Computed values

According to r2SCAN+rVV10, ZnSi₂Bi₂ (space group R3̄m, No. 166) has a net spin moment of 0.00 Bohr magnetons per atom. According to r2SCAN+rVV10, RuO₇N₂ (space group P4bm, No. 100) has a net spin moment of 0.00 Bohr magnetons per atom. At the r2SCAN meta-GGA level, Ni₃Co₃Mo (space group P2₁/m, No. 11) (remark: the magnetic order is undecided) shows a net spin moment of 0.78 Bohr magnetons per atom. At the r2SCAN+rVV10 level, ZrAl₂S₅ (space group I4₁/amd, No. 141) shows a net spin moment of 0.00 Bohr magnetons per atom. According to HSE06 hybrid DFT, OsYO₄ (space group P2₁, No. 4) has a net spin moment of 0.00 Bohr magnetons per atom. At the DFT (PBEsol) level, Pd₄Ni₂Sc (space group Cmmm, No. 65) (remark: the magnetic order is undecided) shows a net spin moment of 0.22 Bohr magnetons per atom. At the r2SCAN+U+rVV10 level, Ta₂CoO₇ (space group C222, No. 21) shows a net spin moment of 0.00 Bohr magnetons per atom. At the r2SCAN meta-GGA level, Sr2CoGaAsO3 (space group P4/nmm) (remark: the magnetic order is undecided) shows a net spin moment of 0.00 Bohr magnetons per atom. According to r2SCAN+rVV10, InThMo2N5 (space group P3) has a net spin moment of 0.00 Bohr magnetons per atom. According to r2SCAN meta-GGA, Ni₄Pr₃As₄ (space group Immm, No. 71) (remark: 4f moments left out) has a net spin moment of 0.00 Bohr magnetons per atom. At the r2SCAN+U level, AgMo₃O₁₄P₂ (space group P2₁/m, No. 11) (remark: the magnetic order is undecided) shows a net spin moment of 0.05 Bohr magnetons per atom. At the r2SCAN meta-GGA level, MgCa₂S₃ (space group P3̄m1, No. 164) shows a net spin moment of 0.00 Bohr magnetons per atom. According to r2SCAN meta-GGA, MoCrBaTe₄ (space group P1̄, No. 2) (remark: the magnetic order is undecided) has a net spin moment of 0.42 Bohr magnetons per atom. According to r2SCAN meta-GGA, AlScMg₃N₄ (space group R3̄m, No. 166) has a net spin moment of 0.00 Bohr magnetons per atom. According to r2SCAN+rVV10, MoS3 (space group P-1) (remark: the magnetic order is undecided) has a net spin moment of 0.00 Bohr magnetons per atom. At the r2SCAN+U level, RuNiZnO₄ (space group Imm2, No. 44) shows a net spin moment of 0.00 Bohr magnetons per atom. At the r2SCAN meta-GGA level, W5Mn2B6 (space group Amm2) (remark: the magnetic order is undecided) shows a net spin moment of 0.00 Bohr magnetons per atom. At the r2SCAN meta-GGA level, Ti₅SiSb₂H₂ (space group I4/mcm, No. 140) (remark: the magnetic order is undecided) shows a net spin moment of 0.08 Bohr magnetons per atom. According to DFT (PBEsol), Cr₃CAs (space group Cmcm, No. 63) has a net spin moment of 0.00 Bohr magnetons per atom. At the r2SCAN meta-GGA level, MgSO₃·5H₂O (space group P1, No. 1) shows a net spin moment of 0.00 Bohr magnetons per atom. At the r2SCAN meta-GGA level, GaCu₅O₄ (space group P2₁/m, No. 11) shows a net spin moment of 0.00 Bohr magnetons per atom. According to r2SCAN+rVV10, WBi₂O₇ (space group C2, No. 5) has a net spin moment of 0.03 Bohr magnetons per atom. According to r2SCAN meta-GGA, Mo₃B (space group P4̄m2, No. 115) has a net spin moment of 0.00 Bohr magnetons per atom. At the r2SCAN meta-GGA level, La3Ru7 (space group R-3m) (remark: the magnetic order is undecided) shows a net spin moment of 0.22 Bohr magnetons per atom.